According to HSE, Ca3UNp2N6 (C2/m) has a calculated least direct gap of 0.29 eV.
According to r2SCAN+rVV10, Y5CTe4 (I4) has a resistivity times mean free path along worst axis of 22.3 ×10⁻¹⁶ Ω m².
At the r2SCAN+rVV10 shifted to the HSE06 gap level, Hg3PuO2F6 (Cmmm) shows a refractive index at 589 nm (along a) of 1.96, a refractive index at 589 nm (along b) of 2.04 and a refractive index at 589 nm (along c) of 1.76.
At the r²SCAN level, Sc8Fe2Pd (C2/m) shows a mean Bader basin volume (Sc) of 15.1 Å³, a mean Bader basin volume (Fe) of 34.9 Å³ and a mean Bader basin volume (Pd) of 39.4 Å³.
At the r2SCAN+SOC level, Nb2FeRuAs2 (Pm) shows a valence spin splitting of 0.00 meV and a conduction spin splitting of 0.00 meV.
At the r²SCAN level, Ta2Nb4C3S3 (C2/c) shows a states at the Fermi level per eV per atom of its element (Ta 5d) of 0.61, a states at the Fermi level per eV per atom of its element (Nb 4d) of 0.76, a states at the Fermi level per eV per atom of its element (C 2p) of 0.081 and a states at the Fermi level per eV per atom of its element (S 3p) of 0.11.
At the r2SCAN+rVV10 shifted to the HSE06 gap level, SrCaMgBi2 (Cmc2_1) shows a refractive index at long wavelengths of 3.33, an electronic permittivity of 11.1, a refractive index at 589 nm of 4.43, a birefringence at long wavelengths of 0.040, a birefringence at 589 nm of 0.466 and an onset of direct absorption at 1 per μm of 1.12 eV.
At the r²SCAN level, Rh3Ga4 (R-3m) shows a plasma frequency of 5.27 eV, a rms Fermi velocity of 5.90 ×10⁵ m/s, a resistivity times mean free path of 11.3 ×10⁻¹⁶ Ω m², a lowest plasma frequency of 4.11 eV, a highest plasma frequency of 5.76 eV and a resistivity times mean free path along best axis of 9.06 ×10⁻¹⁶ Ω m².
According to r2SCAN+rVV10, La5GeSe4 (I4/m) has a bulk modulus of 72 GPa.
According to r²SCAN, ZrTiCSe (P63mc) has a shear modulus of 114 GPa, a Young's modulus of 277 GPa, a Poisson ratio of 0.22, a density of 6.38 g/cm³, a hydrostatic bulk modulus of 163 GPa and a universal anisotropy index of 0.08.
According to r²SCAN, Y2CuAu (P2_1/m) has a unscreened plasma energy of free electrons of 3.42 eV, a least unscreened plasma energy over polarisations of 3.05 eV, a lowest plasmon of 12.12 eV, a plasmonic quality −ε1/ε2 at 633 nm of 0.76, a sunlight absorbed by an opaque piece of 37 % and a daylight through a 10 nm film of 41 %.
At the r²SCAN level, Ca2LaPtO6 (P2_1/c) shows a states at the Fermi level of 0.33 per eV per atom.
At the r²SCAN level, Sc2ZrSnN (P4/mmm) shows a field gradient Vzz (Sc) of -7.88 ×10²¹ V/m², a field gradient's asymmetry (Sc) of 0.43, a quadrupole coupling size (Sc) of 41.9 MHz, a highest NQR line (Sc) of 8.81 MHz, a field gradient Vzz (Zr) of -17.1 ×10²¹ V/m² and a field gradient's asymmetry (Zr) of 0.00.
At the r2SCAN+U level, MnFeV4O12 (C2) shows a magnetisation of 0.42 T.
At the r²SCAN level, Pb2PtO6 (Pnnm) shows a mean electron mass of 0.59 m_e.
According to r2SCAN+U, SrLaMo2O8 (I-4) has a bulk modulus of 94 GPa.